Calculated properties

| Compound | Space group | Case | Theory | Computed E_gap [eV] |
|---|---|---|---|---|
| NbWV2O8 | P2/m | -1% uniaxial strain along [100] | revPBE | 0.00 |
| Cs5Cl4I | P4/mmm | - | WC | 4.10 |